Calculated properties

According to HSE, Al_In point defect close to the interface of amorphous Al<sub>2</sub>O<sub>3</sub> on amorphous In<sub>3</sub>GaZn<sub>2</sub>O<sub>8</sub> (d<sub>int</sub> = 6.6 Å (in a-In<sub>3</sub>GaZn<sub>2</sub>O<sub>8</sub>, from interface #1)) (remark: one site in one model; shallow levels aren't counted) has a stable charge across the gap of amorphous In3GaZn2O8 of 0.00 e.
According to TASK, an O vacancy near the interface of amorphous HfO2 on amorphous In3GaZn2O8 (0.5 Å into the amorphous In3GaZn2O8 from interface 2) (remark: one site in one model; shallow levels aren't counted; the defect moves or rebonds away from this site; a lower structure may be missing) has a stable charge across the gap of amorphous In3GaZn2O8 of 2 e.